Computed values

MoO₂Br₂(ads) → MoO₂Br(ads) + Br(ads) on Mo₃Si(110) (Si termination, Mo precoverage 17.7 nm⁻²), supercell area of 1.35 nm² | RPBE//rev-vdW-DF2 (remark: it may split as it lands) | forward barrier Ea,fwd, referenced to the adsorbed reactant: 0.01 eV
the aqueous equilibrium [TiO(H2O)5]²⁺ + C9H7NO ⇌ [TiO(C9H7NO)(H2O)4]²⁺ + H2O, ligand, in any protonation state: 8-hydroxyquinolinate | ωB97M-V/SMD//B3LYP-D4 with 12 explicit outer waters (remark: not checked against measurements, and ωB97M-V/SMD's mean absolute error on binding constants is 2.5 log units) | base-10 logarithm of the equilibrium constant at 25 °C: 7.4 | standard reaction Gibbs energy at 25 °C: -42.0 kJ mol⁻¹
InGaZnO₄ (R3m) doped with iodine to 7.7×10²⁰ atoms/cm³ (1.56% of the oxygen sites), separate Ga and Zn layers, neutral dopants (periodic supercell), site neighbored by 1 Ga and 3 Zn, pristine r2SCAN lattice, spin-orbit coupling excluded | DFT-r2SCAN (remark: the same calculation in HSE06 missed its lab check) | computed ΔEg (undoped host, same electron density, jellium background): -0.001 eV | optical bandgap increase of the undoped host with as many excess electrons in a homogeneous neutralizing background: 1.007 eV | optical effective mass for the same electron doping modelled by a uniform neutralising background instead of dopants: 0.390 m0 | unscreened free-carrier plasma energy of the undoped crystal with as many electrons and a uniform neutralising background: 1.65 eV
conversion of adsorbed NH₃ to adsorbed NH₂ plus adsorbed hydrogen on Ir(211) covered beforehand by 1.6 hfac per nm², 1.82 nm² cell, hfac: hexafluoroacetylacetonate | harmonic transition-state theory on r2SCAN+rVV10//rev-vdW-DF2 (remark: the same calculation in rev-vdW-DF2 missed its lab check on clean surfaces' barriers; any barrier to entering the layer is left out) | log₁₀ of the reaction probability per gas-surface collision at 300 °C, without blocking by the layer: 0.0
thermal ALD of MoSi₂ on Mo/Si-terminated tetragonal MoSi₂(110) from MoBr₄, then SiH₄, doses: 10 Pa for 2 s then 100 Pa for 10 s, with 5 s purges | a mean-field microkinetic model on rev-vdW-DF2 (worse than guessing on published processes) (remark: this model missed its lab check; growth from the precursor alone may be false; whether it grows is reversed if a metal atom can join or leave the film with one halogen; no growth of MoSi2; that may be false, as this functional puts deposition too far uphill) | net areal density of Mo atoms added per cycle at 100 °C: 0.00 atoms/nm² | net areal density of Si atoms added per cycle at 100 °C: 0.00 atoms/nm² | net areal density of Mo atoms added per cycle at 200 °C: 0.00 atoms/nm² | net areal density of Si atoms added per cycle at 200 °C: 0.00 atoms/nm² | net areal density of Mo atoms added per cycle at 300 °C: 0.00 atoms/nm² | net areal density of Si atoms added per cycle at 300 °C: 0.00 atoms/nm²
Ru(acac)2(CO)₂* → Ru(CH₃C(O)CHC(CH₂)O)(acac)(CO)₂* + H* (acac = acetylacetonate) on Ru(101̄5) with a preadsorbed CO layer of 5.9 per nm², 1.69 nm² cell, acac: acetylacetonate | rev-vdW-DF2 | d(C–H) at the transition state for the bond being cleaved: 1.50 Å | TS imaginary mode frequency with a frozen slab (absolute value): 927 cm-1 | q_Bader(ads) at the TS: -0.97 e | ZPE(TS) − ZPE(reactant state): -0.20 eV
*SiHCl₂ → *SiCl₂ + *H over Rh(100) | rev-vdW-DF2 (remark: this method missed its lab check; the saddle is mainly another motion than the bond's breaking) | forward barrier Ea,fwd, referenced to the adsorbed reactant: 0.13 eV
aqueous-phase intermediate in acid hydrolysis of the Al-P bond of cluster Al(OH)₂(H₂O)-PH₂ (AlP model) with H₃O⁺, 3 further explicit waters, etchant at 1 mol/L, hydrolysis; at this point: with the bond whole and no new group other than water on the metal | ωB97M-V/SMD//B3LYP-D4 | Wiberg bond index of the Al–P bond to the leaving group: 0.38 | IAO net charge q(Al) of the central atom: 1.45 e | leaving-phosphorus IAO charge: 0.19 e
amorphous In-Zn-O with In:Zn = 5:1, O atom (bonded to 4 In; 3.06 Å from the defect) at an O vacancy (charge +2; the missing O was bonded to 3 In; nearest metals In at 2.3 Å, In at 2.4 Å, In at 2.4 Å, In at 3.2 Å and In at 3.5 Å) | HSE06 on r2SCAN geometries (remark: such values missed their lab check; a learned potential made the glass) | ¹⁷O quadrupolar coupling constant C_Q: -0.99 MHz
pristine Si(100) in the p(2×2) asymmetric-dimer structure, one impact of a neutral 25 eV Ar atom, incident at 30° from the normal, on a line that passes 0.69 Å from Si at the top and 1.27 Å from Si 1.4 Å below the top, slab at 0 K | r2SCAN molecular dynamics (remark: not checked against measurements; not converged with the k-mesh; one trajectory, not a mean) | number of the slab's bonds left broken between the atoms that remain, after relaxing: 4 | new-bond count of the slab between retained atoms, after relaxing: 6
Si₀.₅Ge₀.₅(100) with OH bonded to each dimer's Si and H bonded to its Ge, alternating from side to side along the dimer row, band of the symmetric Hf-N stretch of N bonded to two C and Hf (mixed with the rock of CH3 bonded to N; symmetric N-C stretch of CH3 bonded to N; one mode per cell) at the reacting site after the step O-H* + Hf(NMe2)4 → O-Hf(NMe2)3* + HNMe2, 1.2 nm² surface cell | rev-vdW-DF2 (remark: one random arrangement of the alloy; the product may have lower forms) | vibrational frequency in the harmonic approximation: 521 cm-1
F on S's site in free-standing monolayer MoS2 (2H) under 2% biaxial tension | DFT-HSE06 (remark: the spin is unsure; such sites, shapes and spins missed their lab check) | total spin moment, charge state -1: 2 μB